DFT results

## hexagonal In3Rh2Ti3 in P-62m
DFT-r2SCAN results
enthalpy of formation: -0.56 eV per atom